{"compound": "GeSe₂ in the amorphous state", "system": "reaction Ge-Se + HBr → Ge-Br + H-Se of one molecule with one Ge-Se bond, pre-reaction complex at one 2.39 Å bond chosen for a low-energy transition state, attacked Ge bonded to 4 Se, leaving Se bonded to 2 Ge, Ge–Se–Ge angle 103°", "method": "r2SCAN+rVV10", "remark": "a learned potential made the glass", "Bader charge of the attacked Ge [e]": 0.95, "Bader charge of the leaving Se [e]": -0.51, "Bader charge of the molecule's Br [e]": -0.21, "Bader charge of the transferred H [e]": 0.17}
{"compound": "CH₂C(C)NH₂ adsorbed on the Co/Si-terminated CoSi₂(110) surface", "method": "rev-vdW-DF2", "net Bader charge on the adsorbate [e]": -1.95, "work function change on adsorption (one adsorbate per 1.21 nm²) [eV]": -0.77, "highest harmonic wavenumber of the adsorbate [cm-1]": 3355}
{"compound": "non-crystalline Ga-Zn oxide of metal composition Ga:Zn = 2:1", "system": "O atom (bonded to 2 Ga and 1 Zn; 3.08 Å from the defect) at interstitial H (charge -1; as a hydroxyl; nearest metals Ga at 2.4 Å, Zn at 2.7 Å, Ga at 2.7 Å, Ga at 3.0 Å and Zn at 3.1 Å)", "method": "r²SCAN", "remark": "not checked against measurements; a learned potential made the glass; metals trap two of the electrons; without the cell's charged background, about 0.2 eV higher per unit of positive charge; with the core hole its sign may differ", "initial-state O 1s binding-energy shift (relative to its element's mean in the defect-free film) [eV]": -0.08, "initial-state O 1s binding-energy shift (relative to the same atom without the defect) [eV]": 0.14}
{"compound": "F-covered monoclinic ZrO₂(-111), 18.0 F atoms/nm²", "system": "reaction Zr(OH)2* + F* + H2O(g) → Zr(OH)3* + HF(g) at a top Zr atom (originally bonded to 6 F; already out on the surface, 6.4 Å from its lattice site), on a reconstructed surface, cell area 1.33 nm²", "method": "HSE06-D3(BJ)//r2SCAN+rVV10", "remark": "not checked against measurements; a state may be metastable; includes a rearrangement of the surface; the surface has many rebuilt forms, and lower ones may exist; the surface is metastable, as it has a lower form", "reaction energy of the ligand's uptake [eV]": 0.25}